Si2ClF5 (I4mm) | r²SCAN | E_f -2.5 eV atom⁻¹
FrYSe2 (R-3m), -0.8% uniaxial strain along [11-20] | HSE | calculated Eg 2.6 eV
Hf4Al2CB (P-3m1, no. 164) | HISS+SOC | DOS within ~0.2 eV of EF 0.309 states/eV per atom
β-MoSi2 (P6222), +2.4% biaxial strain in the (10-10) plane | BEEF-vdW | lowest ω_opt(Γ) (< 0 if imaginary) 186.6 cm-1
In2Ga3AlP6 (P-4m2, no. 115) | SG4 | electron effective mass 0.37 m₀
ScCo3B2 (P6/mmm, no. 191), +2% [11-20] uniaxial strain | r²SCAN | lowest ω_opt(Γ) (< 0 if imaginary) 157.3 cm-1
K6O2Te (P-31m, no. 162) | r²SCAN | E_f -1.2 eV atom⁻¹
Mo2W7 (P-3m1, no. 164) | MACE-MPA-0 (machine-learned potential) | E_f 0.0 eV atom⁻¹